When a bilayer of α-In2Se3-type In2S3 (fourfold side down) on α-In2Se3-type In2S3 (fourfold side up) in AcBbA AbBcA stacking (at +4% biaxial strain, sites lettered from the bottom, anions in capitals) is calculated with rev-vdW-DF2 (remark: not checked against measurements), the energy relative to AcBbA BcCaB stacking is 113.08 meV per unit cell and the interlayer spacing between the facing atomic planes is 3.761 Å.